Simulation summary

According to ωB97M-V//r²SCAN+rVV10, SiH3(NMe2) adsorbed on α-cristobalite SiO2(101) with 4.9 single silanols per nm² (coverage 0.61 per nm², intact) (remark: the same calculation in r2SCAN+rVV10 missed its lab check) has an adsorption energy E_ads (negative = exothermic) of -0.70 eV.
According to HSE06-D3//r²SCAN+rVV10, Si2Cl6 adsorbed on amorphous Al2O3 with 7.2 F per nm² (coverage 0.90 per nm², intact) (remark: not checked against measurements; one small patch, and a learned potential made the glass; the surface is metastable, as it has a lower form) has an adsorption energy E_ads (negative = exothermic) of -0.98 eV.
According to RPBE//rev-vdW-DF2, CO2 on Co(0001) (remark: the same calculation in rev-vdW-DF2 missed its lab check) has an E_ads (negative if bound) of 0.07 eV and a formation energy relative to H2O(g), CH4(g) and H2(g) of 2.09 eV.
According to r²SCAN+rVV10//rev-vdW-DF2, the CH(SiH3)CHCHCHCH ring adsorbed on Co/Si-terminated CoSi(100) (remark: the same calculation in rev-vdW-DF2 missed its lab check; some starts fell apart, so it may be short-lived; the slab's lower magnetic state isn't used) has an E_ads (negative if bound) of -2.42 eV and a formation energy relative to SiH4(g), CH4(g) and H2(g) of 4.35 eV.
According to RPBE-D3//r²SCAN+rVV10, acetic acid adsorbed on β-Si3N4(0001) with 6.0 OH and 6.0 NH per nm² (intact molecule, surface coverage 0.67 nm^-2) (remark: not checked against measurements; the surface is metastable, as it has a lower form) has an adsorption energy E_ads (negative = exothermic) of -0.64 eV.
According to r²SCAN+rVV10, HF on the 2×1 Ge(100) surface, each dimer half OH- and half H-terminated, with the OH ends all on one side of the row (intact molecule, surface coverage 0.78 nm^-2) (remark: not checked against measurements) has an adsorption energy E_ads (negative = exothermic) of -0.81 eV.
According to r²SCAN+rVV10//rev-vdW-DF2, Al(C2H5)2Cl on the mixed aluminum/iridium-terminated IrAl (110) surface (remark: the same calculation in rev-vdW-DF2 missed its lab check) has an E_ads (negative if bound) of -2.41 eV and an E_form using solid Al and CH4, HCl and H2 gases as references of -0.40 eV.
At the r²SCAN+rVV10 level, Sn(NMe2)4 adsorbed on a free monolayer of MoS2 (coverage 0.72 per nm², intact) (remark: not checked against measurements) shows an adsorption energy E_ads (negative = exothermic) of -0.75 eV.